Calculated properties

- single Na atom on freestanding 1T-SnS₂ monolayer with one S vacancy in the top S layer, saddle-point geometry for through-sheet diffusion: r2SCAN+rVV10 (remark: the spin state depends on the k-mesh) Hirshfeld moment of Na 0.01 μB, net spin moment 1 μB
- one Na atom on defect-free freestanding single-layer 1T-ZrS₂, where the adatom comes to rest: r2SCAN+rVV10 (remark: the spin state depends on the k-mesh) Hirshfeld moment of Na 0.00 μB, net spin moment 1 μB
- one Na atom on free-standing pristine monolayer InSe, where it lands: r2SCAN+rVV10 (remark: the spin state depends on the k-mesh) Hirshfeld moment of Na 0.02 μB, net spin moment 1 μB
- Na adatom on porous free-standing graphene lacking one six-atom ring, with 6 in-plane O atoms taking the place of the rim atoms, where the adatom comes to rest: r2SCAN+rVV10 (remark: the spin state depends on the k-mesh) Hirshfeld moment of Na 0.00 μB, net spin moment 0.65 μB
- free-standing monolayer 1H-MoS₂ with a 21.8°, S-S-bonded 5-7 tilt boundary and one adsorbed Na atom, saddle-point geometry for through-sheet diffusion: r2SCAN+rVV10 (remark: the spin state depends on the k-mesh) Hirshfeld moment of Na 0.01 μB, net spin moment 3 μB